Within HSE06, interstitial O near the SiO2/(001) Si interface stretched biaxially by 1.5% (0.5 Å into the Si from interface 1, bonded to 2 Si at charge 0) (remark: one site in one model; shallow levels aren't counted; includes a wider rearrangement of the stack; the defect moves or rebonds away from this site) is found to have a stable charge across the gap of Si of 0.00 e.